DFT results

r2SCAN+rVV10 on rescaled PBEsol geometries run on hexagonal Ru (P6_3/mmc), kink along the alternating A/B close-packed steps between (0001) terraces, vicinal model: unreconstructed (-1 4 -3 25), interkink distance = 9.4 Å, terrace width = 8.3 Å, A and B steps averaged (remark: this method missed its lab check) finished: mean distance between thermal kinks (estimated at 25 °C for independent kinks) = 36000 nm